First-principles data

Compound & Space group & Method & Elastic constant C33 [GPa] & Elastic constant C44 [GPa] & Poisson's ratio (Hill average) & Longitudinal speed of sound in a polycrystal [km/s] & Transverse speed of sound in a polycrystal [km/s] & Elastic Debye temperature [K] \\
\hline
Sc6Au4AlIn & I4/mmm & GGA-PBEsol & 120.2 & 55.93 & 0.332 & 4.201 & 2.108 & 261.9 \\
H6Mg2Sr & P-31m, No. 162 & HISS & 60.50 & 25.63 & 0.257 & 5.927 & 3.391 & 477.9 \\
KPdO6Br & P312 & LDA & 62.73 & 19.98 & 0.292 & 5.122 & 2.776 & 385.3 \\
B6Sc2W & P6/mmm, No. 191 & GGA-PBEsol & 423.7 & 256.0 & 0.136 & 9.165 & 5.950 & 929.5 \\